HfTa5N10 (space group Amm2), (010) surface
functional: r2SCAN meta-GGA
work function: 4.17 eV